HSE06 ΔSCF on r2SCAN geometries predicts that an O atom (neighbours Ga at 1.81 Å (which has 4 O), Zn at 1.90 Å (4 O), Zn at 1.99 Å (4 O)) in amorphous Ga-Zn mixed oxide with a molar Ga-to-Zn ratio of 1:1 (pristine structure from quench run 6) (remark: not checked against measurements; a learned potential made the glass) has a core-level O 1s binding-energy shift (relative to its element's mean in the defect-free film) of -0.14 eV.

LAK ΔSCF on r2SCAN geometries predicts that an O atom (neighbours Zn at 1.91 Å (which has 4 O), Zn at 1.93 Å (4 O), Zn at 1.97 Å (4 O), In at 2.27 Å (6 O); 3.56 Å from the defect) at an O vacancy holding one H (charge +1; as H on metal; the missing O was bonded to 1 In and 3 Zn; nearest metals In at 1.8 Å, Zn at 2.1 Å, Zn at 2.2 Å, Zn at 2.2 Å and In at 3.3 Å) in amorphous In-Zn mixed oxide with a molar In-to-Zn ratio of 1:3 (remark: not checked against measurements; a learned potential made the glass; without the cell's charged background, about 0.2 eV higher per unit of positive charge) has a core-level O 1s binding-energy shift (relative to its element's mean in the defect-free film) of -0.27 eV.

LAK ΔSCF on r2SCAN geometries predicts that an O atom (neighbours Ga at 1.81 Å (which has 4 O), Ga at 1.91 Å (3 O), Zn at 1.94 Å (4 O); 3.16 Å from the defect) at an O vacancy (charge 0; the missing O was bonded to 3 Ga; nearest metals Ga at 1.6 Å, Ga at 1.6 Å, Ga at 2.9 Å, Zn at 3.7 Å and Ga at 3.7 Å) in amorphous Ga-Zn mixed oxide with a molar Ga-to-Zn ratio of 5:1 (remark: not checked against measurements; a learned potential made the glass) has a core-level O 1s binding-energy shift (relative to its element's mean in the defect-free film) of -0.73 eV.

r2SCAN ΔSCF on HSE06 geometries predicts that an O atom (bonded to 3 Si at 1.80 to 1.86 Å; 4.7 Å from the defect's centre; 4.7 Å into the amorphous SiO2 from the other interface) at an O vacancy (charge +2; 4.6 Å into the amorphous SiO2 from the interface) in a stack of orthorhombic Hf0.5Zr0.5O2(100) on amorphous SiO2 (remark: atoms' shifts narrowly missed their lab check; one small model of the interface; the alloy is an ordered stand-in; atoms move off their sites; not converged with the cell's size) has a core-level O 1s binding-energy shift (relative to the same atom without the defect) of 2.66 eV.

LAK ΔSCF on r2SCAN geometries predicts that an O atom (neighbours Ga at 1.90 Å (which has 5 O), Zn at 1.97 Å (4 O), In at 2.19 Å (6 O), In at 2.23 Å (6 O)) in amorphous In-Ga-Zn oxide (In:Ga:Zn = 3:2:1) (defect-free, quenched sample 8) (remark: not checked against measurements; a learned potential made the glass) has a core-level O 1s binding-energy shift (relative to its element's mean in the defect-free film) of 0.36 eV.

HSE06 ΔSCF predicts that an O atom (bonded to 1 Ge at 1.65 Å; 0.0 Å from the defect's centre; 5.1 Å into the amorphous GeO2 from the interface) at an O dangling bond (backed by one Ge) (charge -1; 5.1 Å into the amorphous GeO2 from the interface) in a stack of (001)Ge/GeO2 structure (remark: atoms' shifts narrowly missed their lab check; one small model of the interface) has a core-level O 1s binding-energy shift (relative to the mean line inside the amorphous GeO2 without the defect) of -4.02 eV.

r2SCAN ΔSCF gives an O atom (neighbours Ga at 1.87 Å (which has 4 O), Ga at 1.91 Å (3 O), In at 2.20 Å (6 O); 1.95 Å from the defect) at an O vacancy holding one H (charge -1; as H on metal; the missing O was bonded to 3 Ga; nearest metals Ga at 1.6 Å, Ga at 1.8 Å, Ga at 2.5 Å, Ga at 3.4 Å and Ga at 3.6 Å) in amorphous In-Ga oxide (In:Ga = 1:5) (remark: not checked against measurements; a learned potential made the glass; metals trap two of the electrons, and in HSE06 such forms are almost never as stable as charge +1; without the cell's charged background, about 0.2 eV higher per unit of positive charge) a core-level O 1s binding-energy shift (relative to its element's mean in the defect-free film) of -0.95 eV.

r2SCAN ΔSCF on r2SCAN+rVV10 geometries predicts that an O atom (bonded to C and Ta; accepting an H bond from O; one of 5 alike) of intact adsorbed Ta(OMe)5 on α-cristobalite SiO2(101) surface with 4.9 single silanol groups per nm² (areal coverage of 0.61 per square nanometer) (remark: not checked against measurements) has a core-level O 1s binding-energy shift (relative to O bonded to C and Ta in gaseous Ta(OMe)5) of -0.21 eV, an initial-state part of the O 1s shift (relative to O bonded to C and Ta in gaseous Ta(OMe)5) of 0.36 eV and a final-state (screening) part of the O 1s shift (relative to O bonded to C and Ta in gaseous Ta(OMe)5) of -0.57 eV.